DFT results

Within r²SCAN, CuSScSe$_{2}$Sr (Cmcm, orthorhombic) is found to have an electron Frohlich coupling of 1.34, an electron polaron binding of 42 meV, an electron polaron mass of 0.84 m_e, a hole Frohlich coupling of 1.30, a hole polaron binding of 40 meV and a hole polaron mass of 0.71 m_e.
Within r²SCAN, AgLa$_{5}$Pb$_{3}$ (P6$_{3}$/mcm, hexagonal) is found to have a percent change of axes for 1 percent of volume (a) of 0.25 and a percent change of axes for 1 percent of volume (c) of 0.51.
Within r²SCAN + spin-orbit coupling, holes in LaLuO3 (R-3c) is found to have a Seebeck coefficient at 300 K (doping 1e+18 per cm³) of 569 μV/K, a Seebeck coefficient at 300 K (doping 1e+19 per cm³) of 374 μV/K, a Seebeck coefficient at 300 K (doping 1e+20 per cm³) of 208 μV/K and a Seebeck coefficient at 300 K (doping 1e+21 per cm³) of 122 μV/K.
Within r²SCAN+U, MgO$_{10}$P$_{2}$V$_{2}$ (P2$_{1}$/c, monoclinic) is found to have a rms displacement along one axis at 298 K (Mg) of 0.079 Å, a rms displacement along one axis at 298 K (V) of 0.064 Å, a rms displacement along one axis at 298 K (P) of 0.061 Å and a rms displacement along one axis at 298 K (O) of 0.086 Å.
spinel CaS$_{4}$Y$_{2}$ (at 300 kelvin) was studied in r²SCAN+rVV10, where its frequency below which heat is carried in 100 nm grains (50%) equals 58 cm-1 and its frequency below which heat is carried in 100 nm grains (90%) equals 170 cm-1.
Within r²SCAN, BeSe$_{2}$Zn (P$\bar{4}$m2, tetragonal) is found to have an electron Frohlich coupling of 0.463, an electron polaron binding of 20 meV, an electron polaron mass of 0.25 m_e, a hole Frohlich coupling of 0.694, a hole polaron binding of 30 meV and a hole polaron mass of 0.60 m_e.
LaSeF (P63/mmc) was studied in r²SCAN, where its rms displacement along one axis at 298 K (La) equals 0.079 Å, its rms displacement along one axis at 298 K (Se) equals 0.090 Å and its rms displacement along one axis at 298 K (F) equals 0.098 Å.
Within r²SCAN, La$_{3}$O$_{12}$Sc$_{4}$Y (Pm, monoclinic) is found to have a mean on site force constant (La) of 193 N/m, a mean on site force constant (Y) of 184 N/m, a mean on site force constant (Sc) of 268 N/m and a mean on site force constant (O) of 158 N/m.
gallium antimonate (Cmmm, orthorhombic) (at 300 kelvin) was studied in r²SCAN, where its lattice thermal conductivity within one 100 nm grain (a) equals 18 W/(m K), its lattice thermal conductivity within one 100 nm grain (b) equals 11 W/(m K) and its lattice thermal conductivity within one 100 nm grain (c) equals 26 W/(m K).
GaIn$_{3}$N$_{4}$ (Cm, monoclinic) was studied in r²SCAN, where its band gap's slope at 300 K (by vibrations at a fixed lattice) equals -0.19 meV/K, its band gap's zero point shift (by vibrations at a fixed lattice) equals -88 meV and its band gap's shift at 300 K (by vibrations at a fixed lattice) equals -123 meV.
Conduction-band electrons in AgBa$_{2}$O$_{4}$Sc (P4/mmm, tetragonal) was studied in r²SCAN + spin-orbit coupling, where its Seebeck coefficient at 900 K (doping 1e+18 per cm³) equals -750 μV/K, its Seebeck coefficient at 900 K (doping 1e+19 per cm³) equals -552 μV/K, its Seebeck coefficient at 900 K (doping 1e+20 per cm³) equals -354 μV/K and its Seebeck coefficient at 900 K (doping 1e+21 per cm³) equals -161 μV/K.
Within r²SCAN, Ca$_{11}$Fe$_{2}$N$_{10}$ (Cm, monoclinic) is found to have a rms displacement at 298 K (N, a) of 0.093 Å, a rms displacement at 298 K (N, b) of 0.094 Å and a rms displacement at 298 K (N, c) of 0.106 Å.